step MoF₅* + H* → MoF₄* + HF* on tetragonal MoSi₂(110) terminated by Mo/Si by rev-vdW-DF2 → Mo-F distance in the transition state (breaking bond) 2.17 Å, F-H distance in the transition state (forming bond) 1.24 Å, magnitude of the transition state's imaginary frequency (rigid slab) 1017 cm-1, net Bader charge on the adsorbate in the transition state -1.32 e, zero-point correction to the forward barrier -0.04 eV
the reaction MoF6* → MoF5* + F* on Si-terminated Mo5Si3(110) by rev-vdW-DF2 (remark: the saddle is mainly another motion than the bond's breaking; further bonds break past the saddle) → Mo-F distance in the transition state (breaking bond) 3.65 Å, magnitude of the transition state's imaginary frequency (rigid slab) 44 cm-1, net Bader charge on the adsorbate in the transition state -1.62 e, zero-point correction to the forward barrier 0.00 eV